Computed values

formula; symmetry; case; theory; remark; E_f [eV]
rhombohedral potassium niobate; R3m, no. 160; neutral niobium vacancy, 35-site supercell, all Δμ = 0 relative to the elemental phases; LDA; doubtful: it includes the strain energy of another functional's geometry; 17.38
tetragonal rutile tin dioxide; -; neutral fluorine in an interstitial position, 24-site supercell, μ_O at the O-rich limit; SevenNet-0 (machine-learned potential); -; 0.80
In3Al2GaN6; Cm, no. 8; neutral aluminum-on-indium antisite defect (site 1 of 2), 36-site supercell, all Δμ = 0 relative to the elemental phases; r²SCAN; doubtful: it includes the strain energy of another functional's geometry; -3.33
SnSi9; Cm; neutral Sn-on-Si antisite (site 9 of 9), 30-atom cell, Si-rich; MACE-MPA-0 (machine-learned potential); -; -0.22
Ti4Al2CN; P-3m1, no. 164; neutral nitrogen vacancy, 32-site supercell, all Δμ = 0 relative to the elemental phases; GGA-PBE; -; 4.60
TaNbO5; Pmm2, no. 25; neutral oxygen vacancy (site 2 of 7), 28-site supercell, all Δμ = 0 relative to the elemental phases; GGA-PBE; -; 5.64
Ga4P3N; Amm2, no. 38; neutral gallium-on-phosphorus antisite defect (site 1 of 2), 32-site supercell, all Δμ = 0 relative to the elemental phases; PET-OMat-S (machine-learned potential); -; 2.56
InGaAl2O6; R3; neutral O vacancy (4-fold site), 40-atom cell, from the pure elements; MACE-MPA-0 (machine-learned potential); -; 5.32